## InGeP in P6_3mc, -4.5% biaxial strain in the (11-20) plane, other dimensions held
PBEsol results
⟨dNN⟩: 2.529 angstrom
shortest In nearest-neighbour distance: 2.757 angstrom
d_max from In to its first coordination shell: 2.982 angstrom

## TiV2Mo in Immm, on the lattice of TiV2Cr
r²SCAN results
⟨dNN⟩: 2.530 angstrom
average distance from the Mo site to its 8 nearest neighbors: 2.561 angstrom

## NbVRh6 in P-6m2, on the lattice of NbVNi6
PBEsol results
⟨dNN⟩: 2.489 angstrom
average distance from the Rh site to its 12 nearest neighbors: 2.522 angstrom

## HfTaSi in P-62m, on the lattice of HfMoSi
r²SCAN results
⟨dNN⟩: 2.622 angstrom
average distance from the Ta site to its 4 nearest neighbors: 2.575 angstrom

## CrSi2 in Fddd, +2.25% shear strain between [010] and [100]
HSE06 results
⟨dNN⟩: 2.440 angstrom
shortest Cr nearest-neighbour distance: 2.440 angstrom
d_max from Cr to its first coordination shell: 2.532 angstrom

## TaMo2 in Cmmm, on the lattice of TaNb2
r²SCAN results
⟨dNN⟩: 2.842 angstrom
average distance from the Mo site to its 8 nearest neighbors: 2.857 angstrom

## NaSrTiBiO6 in F-43m, on the lattice of NaSrZrBiO6
r²SCAN results
⟨dNN⟩: 2.200 angstrom
average distance from the Ti site to its 6 nearest neighbors: 2.003 angstrom

## Pt4MgGa5 in Cm, +2% uniaxial strain along [001], other dimensions held
r²SCAN results
⟨dNN⟩: 2.564 angstrom
shortest Pt nearest-neighbour distance: 2.507 angstrom
d_max from Pt to its first coordination shell: 3.118 angstrom